Computed values

With r²SCAN, we obtain for Ba$_{3}$LaBi$_{2}$ intermetallic (space group Immm, #71) a cell volume per atom of 42.8 Å^3/atom.